{"compound": "fcc yttrium(II) hydride", "method": "r2SCAN+SOC", "density of states N(E) averaged over approximately E_F ± 0.4 eV [states/eV per atom]": 0.196}
{"compound": "Mo2Ru3Si3Ge2", "space_group": "P2/m, No. 10", "system": "neutral V_Si (next to 2 Ge, 4 Mo, 4 Ru and 4 Si), calculated in a cell of 30 atoms", "method": "HISS", "density of states N(E) averaged over approximately E_F ± 0.4 eV [states/eV per atom]": 0.410}
{"compound": "RuNiSi", "space_group": "Pnma, No. 62", "method": "PBEsol", "density of states N(E) averaged over approximately E_F ± 0.4 eV [states/eV per atom]": 0.788, "VRH shear modulus G [GPa]": 101.0, "Young's modulus (Voigt–Reuss–Hill average) [GPa]": 268.3, "Poisson's ratio (Voigt–Reuss–Hill average)": 0.328, "aggregate compressional wave velocity V_P [km s⁻¹]": 6.686, "polycrystalline transverse sound velocity [km s⁻¹]": 3.379}
{"compound": "MgPtCu4", "space_group": "F-43m, No. 216", "system": "neutral V_Cu, calculated in a cell of 24 atoms", "method": "r2SCAN", "density of states N(E) averaged over approximately E_F ± 0.4 eV [states/eV per atom]": 0.340}
{"compound": "Ti13Co2", "space_group": "P-1, No. 2", "system": "neutral V_Ti (site 2 of 7), calculated in a cell of 30 atoms", "method": "HSE06", "density of states N(E) averaged over approximately E_F ± 0.4 eV [states/eV per atom]": 0.784}
{"compound": "B11 TiCu", "system": "Sn_Cu, site fraction 1/16", "method": "PBEsol", "density of states N(E) averaged over approximately E_F ± 0.4 eV [states/eV per atom]": 0.574}
{"compound": "Ca2PdAgP2", "space_group": "Amm2", "method": "PBEsol", "density of states N(E) averaged over approximately E_F ± 0.4 eV [states/eV per atom]": 0.309}
{"compound": "Pt4Ag", "space_group": "R-3m, No. 166", "system": "neutral V_Pt (next to 3 Ag and 9 Pt), calculated in a cell of 35 atoms", "method": "r2SCAN+SOC", "density of states N(E) averaged over approximately E_F ± 0.4 eV [states/eV per atom]": 1.050}
{"compound": "Ti3Ge", "space_group": "Cmcm, No. 63", "method": "BEEF-vdW", "density of states N(E) averaged over approximately E_F ± 0.4 eV [states/eV per atom]": 1.129}
{"compound": "Cu3Au-type PdCu3", "system": "As_Cu, 3.7% As-doped", "method": "r2SCAN", "density of states N(E) averaged over approximately E_F ± 0.4 eV [states/eV per atom]": 0.303}
{"compound": "D024 TiPd3", "space_group": "P6_3/mmc, No. 194", "method": "r2SCAN+rVV10", "density of states N(E) averaged over approximately E_F ± 0.4 eV [states/eV per atom]": 0.444}
{"compound": "TiW3O8", "space_group": "P2, No. 3", "method": "PBEsol", "density of states N(E) averaged over approximately E_F ± 0.4 eV [states/eV per atom]": 0.453, "enthalpy of mixing ΔH_mix from the Pbcn end members WO2 and TiO2 [meV atom⁻¹]": 64.42}
{"compound": "β-MoB2", "space_group": "R-3m", "system": "Cd substituting for Mo, 1 in 8", "method": "HISS", "density of states N(E) averaged over approximately E_F ± 0.4 eV [states/eV per atom]": 0.170}
{"compound": "ordered Sn0.375Si0.625", "space_group": "P3m1, No. 156", "method": "LAK", "density of states N(E) averaged over approximately E_F ± 0.4 eV [states/eV per atom]": 0.166}
{"compound": "moncheite (platinum ditelluride)", "system": "Ca_Pt, site fraction 1/18", "method": "HSE06", "density of states N(E) averaged over approximately E_F ± 0.4 eV [states/eV per atom]": 0.223}
{"compound": "HfZr5NbN7", "space_group": "R3m, No. 160", "method": "HISS", "density of states N(E) averaged over approximately E_F ± 0.4 eV [states/eV per atom]": 0.273}
{"compound": "LaIr2Ga2", "space_group": "I4/mmm, No. 139", "method": "PBEsol", "density of states N(E) averaged over approximately E_F ± 0.4 eV [states/eV per atom]": 0.470}
{"compound": "HfV6Ga6", "space_group": "Immm, No. 71", "system": "neutral Vac_V (site 1 of 2), calculated in a cell of 26 atoms", "method": "r2SCAN+D3(BJ)-ATM", "density of states N(E) averaged over approximately E_F ± 0.4 eV [states/eV per atom]": 0.797}
{"compound": "Mg4YAg", "space_group": "Pmma", "system": "Zn substituting for Mg (next to 2 Ag, 8 Mg and 2 Y), 1 in 16", "method": "PBEsol", "density of states N(E) averaged over approximately E_F ± 0.4 eV [states/eV per atom]": 0.492}
{"compound": "V3CoNi2Si3", "space_group": "P3m1, No. 156", "system": "neutral Si_Ni (next to 1 Si and 7 V), calculated in a cell of 36 atoms", "method": "PBEsol", "density of states N(E) averaged over approximately E_F ± 0.4 eV [states/eV per atom]": 0.747}
{"compound": "ScCu9Al2", "space_group": "C2/m, No. 12", "system": "neutral V_Al, calculated in a cell of 36 atoms", "method": "mBEEF", "density of states N(E) averaged over approximately E_F ± 0.4 eV [states/eV per atom]": 0.434}
{"compound": "W3Mo3RuIr", "space_group": "R3, No. 146", "method": "LDA", "density of states N(E) averaged over approximately E_F ± 0.4 eV [states/eV per atom]": 1.025}
{"compound": "IrCo4Ni", "space_group": "C2", "method": "BEEF-vdW", "density of states N(E) averaged over approximately E_F ± 0.4 eV [states/eV per atom]": 1.261, "electron spin polarization in an energy window around E_F [%]": -36.83, "largest atomic spin magnetic moment [μ_B]": 1.730}
{"compound": "Ti4MoC4N", "space_group": "R-3m", "system": "neutral Ti-on-Mo antisite, 40-atom cell", "method": "r2SCAN", "density of states N(E) averaged over approximately E_F ± 0.4 eV [states/eV per atom]": 0.304}
{"compound": "Mg2InBi", "space_group": "P4/mmm", "system": "Sb substituting for Bi, 1 in 8", "method": "r2SCAN", "density of states N(E) averaged over approximately E_F ± 0.4 eV [states/eV per atom]": 0.350}
{"compound": "BaSrGe2", "space_group": "Pmc21", "system": "Rb substituting for Ba, 1 in 8", "method": "r2SCAN", "density of states N(E) averaged over approximately E_F ± 0.4 eV [states/eV per atom]": 0.329}
{"compound": "Mg6La2Si3", "space_group": "P31m, No. 157", "method": "rSCAN", "density of states N(E) averaged over approximately E_F ± 0.4 eV [states/eV per atom]": 0.194}
{"compound": "Ta2Ru3Co3", "space_group": "P4mm, No. 99", "system": "neutral V_Co (next to 6 Co, 2 Ru and 4 Ta), calculated in a cell of 32 atoms", "method": "HSE12", "density of states N(E) averaged over approximately E_F ± 0.4 eV [states/eV per atom]": 0.540}
{"compound": "BaTi4S8", "space_group": "R-3m, No. 166", "system": "Se_S (site 1 of 2), 3.12% Se-doped", "method": "v2-sregTM", "density of states N(E) averaged over approximately E_F ± 0.4 eV [states/eV per atom]": 0.527}
{"compound": "ordered Ga2.5Al0.5NAs2", "space_group": "Cm, No. 8", "system": "S_N (site 1 of 2), site fraction 1/6", "method": "LDA", "density of states N(E) averaged over approximately E_F ± 0.4 eV [states/eV per atom]": 0.112}
{"compound": "BaTeSe", "space_group": "Imm2, No. 44", "system": "neutral V_Se (next to 2 Te), calculated in a cell of 36 atoms", "method": "r2SCAN", "density of states N(E) averaged over approximately E_F ± 0.4 eV [states/eV per atom]": 0.150}
{"compound": "BaPt2Sb2", "space_group": "C2/m, No. 12", "system": "neutral V_Pt (next to 1 Pt and 4 Sb), calculated in a cell of 40 atoms", "method": "r2SCAN", "density of states N(E) averaged over approximately E_F ± 0.4 eV [states/eV per atom]": 0.470}